harmonic transition-state theory on RPBE//rev-vdW-DF2 run on the reaction Si2Cl6* → SiCl2SiCl3* + Cl* on Si-terminated NbSi2(10-12) precovered with 3.3 N(CH3)2 per nm², 1.53 nm² cell (remark: an adsorbed state may be short-lived; the layer rearranges into a higher form than its reference, and a lower one may exist; the search may have missed a lower arrangement of the layer; getting through the layer probably has a higher barrier; may be too fast, as any rise to the separated fragments isn't counted; the reactant is unbound in this method, so this means little) finished: log₁₀ of the forward rate constant kf (s⁻¹) at 200 °C = -2.2, log₁₀ of the forward rate constant kf (s⁻¹) at 300 °C = 0.3, log₁₀ of the forward rate constant kf (s⁻¹) at 400 °C = 2.1
harmonic transition-state theory on rev-vdW-DF2 run on transfer of one phosphorus atom from adsorbed MoP(PF3)3 to the Mo/N-terminated β-Mo2N(001) surface to leave adsorbed Mo(PF3)3 (remark: this method missed its lab check on barriers; the program warned about an electronic state; no saddle was found on the path) finished: log₁₀ of the forward rate constant kf (s⁻¹) at 200 °C = 9.9, log₁₀ of the forward rate constant kf (s⁻¹) at 300 °C = 10.3, log₁₀ of the forward rate constant kf (s⁻¹) at 400 °C = 10.7, log10 of the reverse rate constant in s⁻¹ at 300 °C, per site at unit coverages = 11.2
harmonic transition-state theory on RPBE//rev-vdW-DF2 run on the reaction AlH2I* → AlH2* + I* on Al-terminated D023-ZrAl3(110) finished: log₁₀ of the forward rate constant kf (s⁻¹) at 200 °C = 10.9, log₁₀ of the forward rate constant kf (s⁻¹) at 300 °C = 11.3, log₁₀ of the forward rate constant kf (s⁻¹) at 400 °C = 11.5, log10 of the reverse rate constant in s⁻¹ at 300 °C, per site at unit coverages = 11.0, log10 of the reactive sticking probability at 300 °C = 0.0
harmonic transition-state theory on r2SCAN+rVV10//rev-vdW-DF2 run on the reaction CH3CH(CH2)CH3* → CH3C(CH2)CH3* + H* on Al-terminated θ-CuAl2(001) precovered with 8.2 N per nm², 1.46 nm² cell (remark: the same calculation in rev-vdW-DF2 missed its lab check on clean surfaces' barriers; the surface itself rearranges; the layer rearranges into a higher form than its reference, and a lower one may exist; the layer has a lower arrangement that the search missed; the search may have missed a lower arrangement of the layer; may include a further rebuilding of the surface) finished: log₁₀ of the forward rate constant kf (s⁻¹) at 200 °C = 4.6, log₁₀ of the forward rate constant kf (s⁻¹) at 300 °C = 6.0, log₁₀ of the forward rate constant kf (s⁻¹) at 400 °C = 7.1
harmonic transition-state theory on rev-vdW-DF2 run on reaction Ir(cyclo[CCH2CH2CHCHCH2CH2CH])(EtCp)* → Ir(EtCp)* + cyclo[CCH2CH2CHCHCH2CH2CH]* on Ir(211) (remark: this method missed its lab check on barriers; an adsorbate's ring lies on the surface, and has nearly left its metal; the saddle has no imaginary mode on a rigid slab) finished: log₁₀ of the forward rate constant kf (s⁻¹) at 200 °C = 10.6, log₁₀ of the forward rate constant kf (s⁻¹) at 300 °C = 11.0, log₁₀ of the forward rate constant kf (s⁻¹) at 400 °C = 11.3, log10 of the reverse rate constant in s⁻¹ at 300 °C, per site at unit coverages = 6.9
harmonic transition-state theory on optB88-vdW//rev-vdW-DF2 run on the reaction CH3CH(CH3)OH* → CH3CH(CH3)O* + H* on Mo(110) precovered with 3.6 PF3 per nm², 1.12 nm² cell (remark: the same calculation in rev-vdW-DF2 missed its lab check on clean surfaces' barriers; may be too fast, as any rise to the separated fragments isn't counted) finished: log₁₀ of the forward rate constant kf (s⁻¹) at 200 °C = 9.3, log₁₀ of the forward rate constant kf (s⁻¹) at 300 °C = 9.9, log₁₀ of the forward rate constant kf (s⁻¹) at 400 °C = 10.4
harmonic transition-state theory on RPBE//rev-vdW-DF2 run on CH2CH(a) → CH2C(a) + H(a) on the Al-terminated (100) face of NiAl finished: log₁₀ of the forward rate constant kf (s⁻¹) at 200 °C = -1.7, log₁₀ of the forward rate constant kf (s⁻¹) at 300 °C = 0.9, log₁₀ of the forward rate constant kf (s⁻¹) at 400 °C = 2.8, log10 of the reverse rate constant in s⁻¹ at 300 °C, per site at unit coverages = 2.8
harmonic transition-state theory on r2SCAN+rVV10//rev-vdW-DF2 run on decomposition of surface-bound HCHO to surface-bound HCO and H on Rh(111) with 11.9 coadsorbed F atoms per nm², A = 1.01 nm² (remark: the same calculation in rev-vdW-DF2 missed its lab check on clean surfaces' barriers; the barrier may be too high, as the path starts above the reactants' lowest state; only an estimate, as no saddle converged; the slab's lower magnetic state isn't used) finished: log₁₀ of the forward rate constant kf (s⁻¹) at 200 °C = 0.9, log₁₀ of the forward rate constant kf (s⁻¹) at 300 °C = 3.1, log₁₀ of the forward rate constant kf (s⁻¹) at 400 °C = 4.6
harmonic transition-state theory on RPBE//rev-vdW-DF2 run on CoCl2* → CoCl* + Cl* on Si-terminated CoSi2(111) with 16.1 Si/nm² preadsorbed, A = 1.12 nm² (remark: it may split as it lands) finished: log₁₀ of the forward rate constant kf (s⁻¹) at 200 °C = 4.4, log₁₀ of the forward rate constant kf (s⁻¹) at 300 °C = 5.9, log₁₀ of the forward rate constant kf (s⁻¹) at 400 °C = 6.9
harmonic transition-state theory on r2SCAN+rVV10//rev-vdW-DF2 run on the reaction Ru(EtCp)(dmpd)* → Ru(EtCp)* + dmpd* on Ru(0001) precovered with 7.5 CO per nm², 1.59 nm² cell, dmpd: 2,4-dimethylpentadienyl (remark: the same calculation in rev-vdW-DF2 missed its lab check on clean surfaces' barriers; the barrier may be too high, as the path starts above the reactants' lowest state; DFT didn't follow the whole path; may be too fast, as any rise to the separated fragments isn't counted) finished: log₁₀ of the forward rate constant kf (s⁻¹) at 200 °C = -3.9, log₁₀ of the forward rate constant kf (s⁻¹) at 300 °C = -1.1, log₁₀ of the forward rate constant kf (s⁻¹) at 400 °C = 0.9
harmonic transition-state theory on rev-vdW-DF2 run on reaction Ti(CH3CH(CH2)O)(CH3CH(CH3)O)3* → Ti(CH3CH(CH3)O)3* + CH3CH(CH2)O* on Si/Ti-terminated Ti5Si3(0001) (remark: this method missed its lab check on barriers; the program warned about an electronic state; the barrier may be too low, as DFT didn't follow the whole path) finished: log₁₀ of the forward rate constant kf (s⁻¹) at 200 °C = 10.0, log₁₀ of the forward rate constant kf (s⁻¹) at 300 °C = 10.6, log₁₀ of the forward rate constant kf (s⁻¹) at 400 °C = 11.0, log10 of the reverse rate constant in s⁻¹ at 300 °C, per site at unit coverages = 1.0
harmonic transition-state theory on RPBE//rev-vdW-DF2 run on surface reaction SiH4* → SiH3* + H* over PtSi(011), Si-terminated, axes b < a < c, with a preadsorbed F density of 10.1 per nm², A = 1.58 nm² (remark: the surface itself rearranges; the layer rearranges into a lower form than its reference; an adsorbed state may be short-lived; it may split as it lands; the layer has a lower arrangement that the search missed; counts from the reactant's rearranged layer; the top may be too high, as its layer is in a higher form than the reactant's; may include a further rebuilding of the surface; the barrier may be too low, as DFT didn't follow the whole path) finished: log₁₀ of the forward rate constant kf (s⁻¹) at 200 °C = -6.9, log₁₀ of the forward rate constant kf (s⁻¹) at 300 °C = -4.0, log₁₀ of the forward rate constant kf (s⁻¹) at 400 °C = -1.9